Simulation summary

crystal; symmetry; system; functional; remark; ⁹¹Zr quadrupole coupling constant CQ [MHz]; local spin population from Voronoi analysis [electrons]
ordered Hf₀.₅Zr₀.₅O₂; Pc, No. 7; Al_Hf–Ga_Hf, polar orthorhombic phase, Hf and Zr in alternate (001) planes, charge -1, spin 1/2, about C1 symmetry, nucleus: Zr with 7 O at 2.05 to 2.34 Å, 3.5 Å from the atom with the most spin; r2SCAN on HSE06 geometries; this charge is never the stable one; -25.2; -0.001
monoclinic zirconium oxide; P2₁/c, No. 14; Nb_Zr–Fᵢ, charge +1, spin 1/2, about C1 symmetry, nucleus: Zr with 7 O at 2.05 to 2.28 Å, 3.03 Å from the atom with the most spin; PBEsol on HSE06 geometries; a lower, rearranged state exists; -20.8; -0.005